* LaNiCuP2 (I-4m2): r2SCAN average QTAIM charge of La 1.58 e, average QTAIM charge of Ni 0.06 e, average QTAIM charge of Cu 0.21 e, average QTAIM charge of P -0.92 e
* SrCaMn2O6 (I-42m): r2SCAN+U Mn–O nearest-neighbor distance 1.89 Å, Ca–O nearest-neighbor distance 2.42 Å, Sr–O nearest-neighbor distance 2.52 Å
* AgBiOS (Pcca): r2SCAN with spin–orbit coupling energy separation of the spin-split valence bands 0.00 meV, valence-band linear Rashba/Dresselhaus spin-splitting coefficient 0.00 eV Å, CB spin splitting 0.00 meV, spin-splitting coefficient αCB 0.00 eV Å
* Bi3AlSe6 (Cmc2_1): r2SCAN+rVV10 shifted to the HSE06 gap calculated E_onset − Eg 0.41 eV, optical absorption edge at 10 μm⁻¹ (direct transitions only) 2.00 eV, direct optical absorption coefficient α at λ = 589 nm 25 per μm, maximum theoretical PV efficiency for a 0.5-micrometer-thick absorber (direct absorption only) 18.8 %